With HSE06 on r²SCAN geometries, we obtain for a Ga atom (bonded to 4 O; 3.70 Å from the defect) at interstitial H (charge -1; as H on metal; nearest metals Zn at 1.7 Å, In at 1.8 Å, In at 2.6 Å, In at 3.3 Å and Ga at 3.7 Å) in amorphous In-Ga-Zn oxide (In:Ga:Zn = 3:2:1) (remark: such values missed their lab check; a learned potential made the glass; usually not the lowest form at this charge) a quadrupole coupling C_Q of ⁷¹Ga of 22.7 MHz.

With RPBE on rescaled r²SCAN geometries, we obtain for cleavage fracture on a (111) plane decorated with Mg_Ir substitutional defects in cubic Ir (Fm-3m) (3.91 Mg per nm² or 1 per 4 primitive cells of the plane, neutral cell, cut between atomic planes 2.22 Å apart) (remark: not checked against measurements) a relaxed work of separation (both faces together) of 4.00 J/m².

With HSE06 ΔSCF on r²SCAN geometries, we obtain for an O atom (neighbours Ga at 1.77 Å (which has 4 O), Zn at 1.97 Å (3 O), Zn at 2.01 Å (5 O); 2.84 Å from the defect) at interstitial H (charge -1; as H on metal; nearest metals Zn at 1.7 Å, Zn at 1.7 Å, Zn at 3.2 Å, Ga at 3.3 Å and Ga at 3.3 Å) in amorphous Ga-Zn oxide (Ga:Zn = 1:1) (remark: not checked against measurements; a learned potential made the glass; usually not the lowest form at this charge; without the cell's charged background, about 0.2 eV higher per unit of positive charge) a core-level O 1s binding-energy shift (relative to its element's mean in the defect-free film) of -1.42 eV.

Calculations on an interstitial N2 molecule in amorphous In-Ga-Zn oxide (In:Ga:Zn = 3:1:2) (at a site beside a void where it rests at charge 0 as an N2 molecule, with N bonded to no metal, and N bonded to no metal, Fermi level at the conduction band minimum, against N2 gas) with HSE06 (relaxed in HSE06) (remark: a learned potential made the glass; not checked against measurements; without dispersion; one site in one model) yield a formation energy (charge 0) of 0.15 eV.

With harmonic transition-state theory on optB88-vdW//rev-vdW-DF2, we obtain for the Hf(NH2)(HI)I3* fragmentation step giving Hf(NH2)I3* + HI* on a HfN(100) slab with an Hf/N mixed termination (remark: the same calculation in rev-vdW-DF2 missed its lab check on barriers; freeing the products takes more than this barrier; only an estimate, as no saddle converged; a reactant or product has no intact minimum) a log10 of the forward rate constant in s⁻¹ (200 °C) of 10.8, a log10 of the forward rate constant in s⁻¹ (300 °C) of 11.1 and a log10 of the forward rate constant in s⁻¹ (400 °C) of 11.2.

Calculations on a perovskite BaTiO3 supercell of 8 formula units with 1 Ti replaced by Zn and another 2 by Ta (lowest arrangement found, stress-free, space group Cm, pseudocubic axes a ≤ b ≤ c) with LDA (remark: the same calculation in PBEsol on the r2SCAN+rVV10 structure missed its lab check) yield an optical permittivity along a of 5.74, an optical permittivity along b of 5.74 and an optical permittivity along c of 5.70.

Calculations on the ligand transfer F* + BCl3 → Cl* + BFCl2, which hands Cl to a top Al atom (originally bonded to 6 F) on α-AlF3(01-12) at the hexacoordinated surface site (1.92 nm² cell) with r²SCAN+rVV10 (remark: this method missed its lab check on barriers; a lower path may exist) yield an activation barrier (from the adsorbed state) of 0.83 eV, a transition-state energy (relative to the separated reactants) of -0.25 eV and a reverse barrier (from an intermediate) of 0.66 eV.

Calculations on the Y–Si complex (Y_Hf–Si_Hf) in zircon-type HfSiO4 (charge -2, spin 1/2, about C1 symmetry, nucleus: O with 2 Si at 1.65 to 1.74 Å and 1 Y at 2.32 Å, 1.74 Å from the atom with the most spin) with r²SCAN on HSE06 geometries yield a quadrupole coupling eQVzz/h of ¹⁷O of -4.25 MHz and a net spin on the atom (in its Voronoi cell) of 0.041 electrons.

With r²SCAN, we obtain for a Ga atom (bonded to 4 O; 3.74 Å from the defect) at an O vacancy (charge 0; the missing O was bonded to 3 Ga and 1 Zn; nearest metals Ga at 1.4 Å, Ga at 1.8 Å, Zn at 2.6 Å, Ga at 2.8 Å and Ga at 3.5 Å) in amorphous Ga-Zn mixed oxide with a molar Ga-to-Zn ratio of 5:1 (remark: such values missed their lab check; a learned potential made the glass; includes a lasting rearrangement of the glass) a quadrupole coupling C_Q of ⁷¹Ga of -22.0 MHz and a field-gradient asymmetry η of 0.17.

Calculations on the band of the antisymmetric C-H stretch of CH3 bonded to Si (6 modes per cell) at the reacting site before the step O-SiMe3* + SiH2(NEt2)2 → O-SiH2(NEt2)* + SiMe3(NEt2) (earlier: SiMe3(NMe2) binds at O-H and loses NMe2 as HNMe2) on alpha-cristobalite SiO2 (101) surface carrying 4.9 × 10¹⁴ single silanols/cm² (1.6 nm² cell) with rev-vdW-DF2 (remark: such values missed their lab check in r2SCAN+rVV10) yield a harmonic wavenumber (intensity-weighted mean) of 3010 cm-1.

Calculations on an ordered monolayer of the thiol C10H5F17S (R-SH → RS* + H*, R = 1H,1H,2H,2H-perfluorodecyl, H* on a surface anion) on bare rutile GeO2(110) (2.8 molecules per nm², 1 per cell) with rev-vdW-DF2 (remark: this kind of calculation missed its lab check; sensitive to the slab's thickness; such tilts were far too large) yield a tilt of the tails from the surface normal of 44 degrees.

Calculations on a surface O atom (bonded to 2 Hf, and to Ta of the adsorbate; 0.6 Å below the adsorbate-free surface's top heavy atom) beside the adsorbed product of the step O-H* + Ta(NMe2)5 → O-Ta(NMe2)4* + HNMe2 on surface-hydroxylated m-HfO2(-111) (2.3 OH_t and 2.3 OH_br per nm²) (coverage 0.76 per nm²) with HSE06 ΔSCF on r²SCAN+rVV10 geometries (remark: its lab check passed, but had no case like this; the product may have lower forms) yield a core-level O 1s binding energy (from the vacuum level of the adsorbate-free surface, calibrated to one measured line) of 535.09 eV and a core-level O 1s binding-energy shift (relative to the substrate's own line) of -0.11 eV.

Calculations on an O atom (bonded to 2 In and 2 Zn; to 2 In and 1 Zn without the defect; 3.39 Å from the defect) at an O vacancy with one H 3.3 Å away (charge -1; as H on metal; the missing O was bonded to 3 In and 1 Zn; the metals nearest to the vacant site are In at 1.8 Å, In at 1.9 Å, In at 2.0 Å, In at 3.4 Å and In at 3.5 Å) in amorphous In-Zn mixed oxide with a molar In-to-Zn ratio of 2:1 with HSE06 on r²SCAN geometries (remark: such values missed their lab check; a learned potential made the glass; metals trap two of the electrons, and in HSE06 such forms are almost never as stable as charge +1) yield a quadrupole coupling C_Q of ¹⁷O of 2.80 MHz.

Calculations on interstitial F at the Ga core of the 90° Shockley partial in GaSb (F-43m) (Burgers vector 1/6⟨112⟩, line along ⟨110⟩, glide plane (111), core structure: glide set, with the double-period reconstruction, one defect per 17.3 Å of line) with HSE06 on r²SCAN geometries (remark: not checked against measurements; an electronic state is unsure) yield a most stable charge state (at the core, Fermi level at mid-gap) of 0.00 e, a most stable charge state (in the bulk, Fermi level at mid-gap) of -1 e and a transition level above the bulk valence band (+1/-1, in the bulk) of 0.14 eV.

With HSE06 ΔSCF on r²SCAN+rVV10 geometries, we obtain for an O atom (in C3H8AlO2; bonded to C and Al; accepting an H bond from O) of the adsorbed product of the step O-AlMe(OiPr)* + H2O → O-Al(OH)(OiPr)* + CH4 (earlier: AlMe2(OiPr) monomer binds at O-H and loses Me as CH4) on hydroxylated α-Al2O3(0001), with 15.3 bridging OH per nm² (coverage 0.73 per nm²) (remark: its lab check passed, but had no case like this; the product may have lower forms) a core-level O 1s binding-energy shift (relative to the substrate's own line) of 0.51 eV.

With RPBE//rev-vdW-DF2, we obtain for the reaction Ni(Me-amd)2* → Ni(Me-amd)* + Me-amd* on Al/Ni-terminated NiAl(110) precovered with 21.9 Ni per nm² (1.64 nm² cell, Me-amd: N,N'-dimethylacetamidinate) (remark: may include the slab's own magnetism; DFT didn't follow the whole path; it binds differently on the clean surface) an energy of the transition state less that on the clean surface, both relative to the gas of -1.25 eV.

Calculations on the gas-phase dissociation GeCl3(OMe) → GeCl2(OMe) + Cl with CCSD(T)//ωB97X-D3(BJ) (remark: not checked against measurements) yield a bond dissociation energy at 0 K of 3.95 eV.

With r²SCAN+rVV10 with HSE06 band edges + a hydrogenic model with r²SCAN's band mass, we obtain for B at an interstitial site (B_i) in monoclinic BiSbTe3 (P2/m) (an ordered alloy) (remark: an unsure finite-size correction; a lower state may be missing; spin-orbit coupling matters here, and is left out; this method missed its lab check) a transition level above valence band (+1/0) of 0.60 eV and a transition level below conduction band (+1/0) of 0.00 eV.

With HSE06 + transition-state theory with r²SCAN prefactors, we obtain for H_i in a-Ga-Zn-O (Ga:Zn = 2:1) (mean over samples) (remark: a learned potential made the glass; the activation energy is too high, to judge by measurements) a log10 of the defect's diffusivity in cm²/s (charge +1, at 100 °C) of -17.5.

Calculations on the etch step (*Ge)(*Si)(*SiH)GeF + HF(g) + H2O(g) → (*Ge)(*Si)GeF2 + *SiH2 + H2O(g) (HF breaking the Ge-Si dimer bond, with H2O as the proton's relay) on (2×1) Si0.5Ge0.5(100) with one hydrogen atom chemisorbed on each atom of the surface dimers (at the Ge that starts bonded to F at 1.77, Si at 2.40, Si at 2.46 and Ge at 2.44 Å, whose 2.46 Å bond breaks, 1.22 nm² cell) with transition-state theory on HSE06-D3(BJ)//r²SCAN+rVV10 with a ωB97M-V cluster correction (remark: r2SCAN+rVV10 missed its lab check on barriers; one random arrangement of the alloy) yield a log10 of the rate constant of crossing the barrier in s⁻¹ (from the adsorbed state, 25 °C) of -14.0, a log10 of the rate constant of crossing the barrier in s⁻¹ (from the adsorbed state, 250 °C) of -2.8 and a log10 of the rate constant of crossing the barrier in s⁻¹ (from the adsorbed state, 600 °C) of 3.1.

Calculations on the reaction Si-OH + CH3OH → Si-OCH3 + H2O of one molecule with one Si-OH bond in amorphous SiO2 with one OH group per six Si atoms (Si36O75H6 model) (at one 1.62 Å bond picked for a low product, with the attacked Si bonded to 4 O, and the leaving O to 1 H and 1 Si at an angle of 115° to the bond, with the molecule beside it, before it reacts) with r²SCAN+rVV10 (remark: the glass is a bond-switching model) yield a Bader charge of the attacked Si of 3.26 e, a Bader charge of the leaving O of -1.49 e, a Bader charge of the molecule's O of -1.16 e and a Bader charge of the transferred H of 0.62 e.

With PBE0-D3(BJ)//ωB97X-D3(BJ), we obtain for the gas-phase dissociative electron attachment e⁻ + SiCl3(hfac) → SiCl2(hfac)⁻ + Cl (hfac: hexafluoroacetylacetonato) (remark: not checked against measurements) a thermochemical threshold energy at 0 K of 0.20 eV.

With r²SCAN+rVV10, we obtain for the band of the rock of CH3 bonded to N (the highest in wavenumber of 3 such; 2 modes per cell) at the reacting site after the step N-H* + HfCp(NMe2)3 → N-Hf(C5H5)(NMe2)2* + HNMe2 on (0001) surface of β-Si3N4 bearing 6.0 NH2 and 6.0 NH per square nanometer (1.5 nm² cell) (remark: the product may have lower forms) a share of the named motion in the band of 69 %.

With HSE06, we obtain for a Br dopant on a F site (Br_F) in tetragonal MgF2 (with the pure elements as reservoirs) (remark: not checked against measurements) a formation energy with Fermi level at valence band top (charge 0) of 5.55 eV.

With DD-PBE0 on HSE06 geometries, we obtain for a P dopant on a Si site (P_Si) in tetragonal ZrSiO4 (I4_1/amd) (charge 0, spin 1/2, about Cs symmetry, nucleus: P with 4 O at 1.52 to 1.55 Å, part of the defect, 3.69 Å from the atom with the most spin) (remark: this charge is never the stable one; the isotropic part lacks core polarization) an isotropic ³¹P hyperfine coupling a of 1.83 MHz and an axial ³¹P hyperfine coupling b (A∥ = a + 2b) of 2.62 MHz.

With transition-state theory on PBEsol with r²SCAN+rVV10's prefactor, we obtain for a single Ti adatom on Cu(110) with both in-plane lattice constants reduced by 1.5% (remark: not checked against measurements) a rate per path of hopping in the easiest direction (25 °C) of 1.7e+10 s⁻¹ and a rate per path of hopping in the easiest direction (100 °C) of 4.8e+10 s⁻¹.

With HSE06, we obtain for V_As + H near the Al2O3/In0.5Ga0.5As(001) interface with cation termination (7.9 Å into the In0.5Ga0.5As from interface 1, the upper cation-terminated (001) face of In0.5Ga0.5As against Al2O3) (remark: one site in one model; a metastable level; this method missed its lab check) a transition level above valence band of In0.5Ga0.5As (+2/+1) of 0.42 eV.

Calculations on a Sr dopant on a Zr site (Sr_Zr) in m-ZrO2 (charge -1, spin 1/2, about C1 symmetry, nucleus: Zr with 7 O at 2.05 to 2.25 Å, 3.14 Å from the atom with the most spin) with DD-PBE0 on HSE06 geometries (remark: this charge is never the stable one) yield a quadrupole coupling eQVzz/h of ⁹¹Zr of -20.5 MHz and a net spin on the atom (in its Voronoi cell) of -0.004 electrons.

With RPBE, we obtain for an O vacancy near the interface between amorphous SiO2 and monolayer MoS2, SiO2 on top (4.5 Å into the amorphous SiO2 from interface 1, total charge 0, reaction: Si-Si + a free H atom → Si• + H-Si, or a bridge of H) (remark: one path at one site in one model; may include a change elsewhere in the stack; a doubtful saddle; no saddle lies above both ends; not checked against measurements) an energy of the transition state relative to the neutral site alone and a free H atom of 0.27 eV.

Calculations on the reaction NbBr5* → NbBr4* + Br* on Si-terminated NbSi2(10-12) precovered with 5.2 I per nm² (1.53 nm² cell) with r²SCAN+rVV10//rev-vdW-DF2 (remark: the same calculation in rev-vdW-DF2 missed its lab check on clean surfaces' barriers; an adsorbed state may be short-lived; the saddle has no imaginary mode on a rigid slab; the surface itself rearranges; the layer rearranges into a higher form than its reference, and a lower one may exist) yield an activation barrier from the adsorbed reactant of 1.30 eV.

With r²SCAN+rVV10, we obtain for a surface Ge atom (bonded to 4 Ge, and to W of the adsorbate; 1.9 Å below the adsorbate-free surface's top heavy atom) beside the adsorbed product of the step WF5* → WF4* + F* (earlier: WF6 dissociates at its bond to F) on bare Ge(100), with buckled dimers (p(2×2)) (coverage 0.78 per nm²) (remark: the product may have lower forms) a shortest bond length Ge-Ge of 2.40 Å, a longest bond length Ge-Ge of 2.54 Å and a bond length Ge-W (to the adsorbate) of 2.87 Å.

Calculations on ruthenium interstitial in amorphous Y2O3 (mean over cells' lowest sites) with HSE06 on r²SCAN geometries (remark: not checked against measurements; a learned potential made the glass; charge or spin leaves the guest in some cells; an electronic state is unsure) yield a transition level above valence band (0/-1) of 4.53 eV.